DFT results

| Compound | System | Theory | Remark | Gibbs free energy of association of the separated reactants into the reactant complex at 25 °C [kJ mol⁻¹] | G(TS1) − G(separated reactants) for Si–O bond formation with H transfer at 25 °C [kJ mol⁻¹] | Gibbs free energy change for forming the intermediate adduct from the separated reactants at 25 °C [kJ mol⁻¹] | ΔG_TS2 relative to the free reactants (Si-C breaking with H transfer, T = 25 °C) [kJ mol⁻¹] | Relative Gibbs energy of the post-reaction complex (25 °C, separated reactants as zero) [kJ mol⁻¹] |
|---|---|---|---|---|---|---|---|---|
| aqueous-phase hydrolysis of the Si–C linkage in Si(OSiH3)2(OH)-CH3, a cluster mimicking a low-dielectric-constant organosilicate, with the assistance of NH3 | 3 further explicit waters, etchant at 1 mol/L, associative path | r²SCAN-D4/SMD//B3LYP-D4 | this method missed its lab check | 9.9 | 59.5 | 54.0 | 149.8 | -86.3 |